{"compound": "hexagonal La2O3 with a bare (0001) surface", "system": "surface O atom (bonded to 3 La, and to Si of the adsorbate; 0.5 Å above the adsorbate-free surface's top heavy atom) beside reacted SiHMe3 (split into C3H9Si (on O) and H (on La)), coverage 0.83 × 10¹⁴ cm⁻²", "method": "r2SCAN ΔSCF on r2SCAN+rVV10 geometries", "remark": "its lab check passed, but had no case like this; the substrate's O line converged slowly; other products may be lower", "initial-state part of the O 1s shift (relative to the substrate's own line) [eV]": 1.14}